| formula | symmetry | system | functional | remark | result |
|---|---|---|---|---|---|
| SnGa6(1 0 1) slab | P4/nbm | 7.1 Å thick film | PBEsol | - | mean distance to the nearest neighbour 2.667 Å; distance between the film's outermost nuclei 5.825 Å; shortest distance between two atoms 2.604 Å |
| ordered Mg0.5Cd0.5O(0 0 1) slab | Pmmn | 12.8 Å thick film | HSE06 | - | mean distance to the nearest neighbour 2.145 Å; distance between the film's outermost nuclei 11.00 Å; shortest distance between two atoms 2.081 Å |
| Sr4ZnIn | P4/mmm | (110) surface, 5.6 Å film | r2SCAN | - | mean distance to the nearest neighbour 3.288 Å; distance between the film's outermost nuclei 3.009 Å; shortest distance between two atoms 3.194 Å |
| InGeTe3(0 1 0) slab | P21/m | 10.6 Å thick film | PBEsol | - | mean distance to the nearest neighbour 2.761 Å; distance between the film's outermost nuclei 9.064 Å; shortest distance between two atoms 2.683 Å |
| FrZnBi | P-6m2 | (11-20) surface, 4.7 Å film | r2SCAN | - | mean distance to the nearest neighbour 2.982 Å; distance between the film's outermost nuclei 3.105 Å; shortest distance between two atoms 2.582 Å |
| ZnTi2N(0 0 1) slab | Cmcm | 4.1 Å thick film | r2SCAN | - | mean distance to the nearest neighbour 2.193 Å; distance between the film's outermost nuclei 2.339 Å; shortest distance between two atoms 2.054 Å |
| NbNi3 | - | (0001) film, about 13 Å thick, with V for the outermost Nb | PBEsol | - | mean distance to the nearest neighbour 2.475 Å; height between the outermost atoms 10.46 Å; distance from a replaced site to the nearest atom of the rest of the film 2.459 Å |
| InLa2Ge(1 1 0) slab | Amm2 | 9.4 Å thick film | r2SCAN | - | mean distance to the nearest neighbour 2.978 Å; distance between the film's outermost nuclei 7.876 Å; shortest distance between two atoms 2.786 Å |
| MoMnIrSi | F-43m | (110) surface, 4.2 Å film | r2SCAN | doubtful | mean distance to the nearest neighbour 2.546 Å; distance between the film's outermost nuclei 2.609 Å; shortest distance between two atoms 2.486 Å |
| GaHf6Sb2(10-10) slab | P-62m | 13.0 Å thick film | r2SCAN | - | mean distance to the nearest neighbour 2.807 Å; distance between the film's outermost nuclei 11.15 Å; shortest distance between two atoms 2.666 Å |
| AlCa2Si | - | (010)-oriented film, roughly 11 angstroms thick, using the ordered phase's crystallographic axes, outermost calcium atoms replaced by zirconium | PBEsol | - | mean distance to the nearest neighbour 2.758 Å; height between the outermost atoms 9.097 Å; distance from a replaced site to the nearest atom of the rest of the film 2.704 Å |
| Pt3Ni5 | P4/mmm | (110) surface, 3.8 Å film | PBEsol | - | mean distance to the nearest neighbour 2.415 Å; distance between the film's outermost nuclei 1.898 Å; shortest distance between two atoms 2.322 Å |
| GaSc2Te(0 1 0) slab | Cmcm | 11.0 Å thick film | r2SCAN | - | mean distance to the nearest neighbour 2.796 Å; distance between the film's outermost nuclei 8.740 Å |
| Y3Pt | Pnma | (001) surface, 6.4 Å film | r2SCAN | - | mean distance to the nearest neighbour 2.735 Å; distance between the film's outermost nuclei 4.495 Å; shortest distance between two atoms 2.710 Å |
| Ni2HfB2(1 0 0) slab | I4/mmm | 8.5 Å thick film | r2SCAN | - | mean distance to the nearest neighbour 2.039 Å; distance between the film's outermost nuclei 6.753 Å; shortest distance between two atoms 1.745 Å |
| AlIn2NiIr2Ti3 | - | (010)-oriented film, roughly 13 angstroms thick, using the ordered phase's crystallographic axes, outermost indium atoms replaced by gallium | PBEsol | - | mean distance to the nearest neighbour 2.508 Å; height between the outermost atoms 10.64 Å; distance from a replaced site to the nearest atom of the rest of the film 2.532 Å |
| Ni2ZnAl2 | P-3m1 | (0001) surface, 14.6 Å film | r2SCAN | - | mean distance to the nearest neighbour 2.412 Å; distance between the film's outermost nuclei 12.94 Å; shortest distance between two atoms 2.386 Å |
| W2Cr | I4/mmm | (100) surface, 7.6 Å film | r2SCAN | - | mean distance to the nearest neighbour 2.603 Å; distance between the film's outermost nuclei 6.269 Å; shortest distance between two atoms 2.517 Å |
| W6V5Ta(0 0 1) slab | Immm | 6.5 Å thick film | r2SCAN | - | mean distance to the nearest neighbour 2.647 Å; distance between the film's outermost nuclei 4.387 Å; shortest distance between two atoms 2.603 Å |
| Mg5La2Sc | I4/mmm | (100) surface, 10.0 Å film | r2SCAN | - | mean distance to the nearest neighbour 3.087 Å; shortest distance between two atoms 3.002 Å |
| Pt4NiCu5 | - | (100) film, about 13 Å thick (on the ordered crystal's own axes), with Ru for the outermost Cu | PBEsol | - | mean distance to the nearest neighbour 2.550 Å; height between the outermost atoms 11.60 Å; distance from a replaced site to the nearest atom of the rest of the film 2.536 Å |
| Al5Cu4Rh | - | (110)-oriented film, ~9 Å slab cut parallel to {310} of the cubic parent structure, with Ag occupying the outermost Cu sites | PBEsol | - | mean distance to the nearest neighbour 2.538 Å; height between the outermost atoms 8.595 Å; distance from a replaced site to the nearest atom of the rest of the film 2.617 Å |
| Mo2Ta5(0 0 1) slab | C2/m | 21.5 Å thick film | r2SCAN | - | mean distance to the nearest neighbour 2.718 Å; distance between the film's outermost nuclei 20.26 Å; shortest distance between two atoms 2.581 Å |
| Ni3Cu7 | C2/m | (010) surface, 3.5 Å film | r2SCAN | - | mean distance to the nearest neighbour 2.407 Å; distance between the film's outermost nuclei 1.881 Å; shortest distance between two atoms 2.351 Å |